compound & space group & system & method & substitution energy E_sub [eV] \\
\hline
tetragonal Pd9Nb2Y & P4/mmm & Ta dopant on a Nb site (Ta_Nb), substitution level 1/8 & GGA-PBEsol & -0.20 \\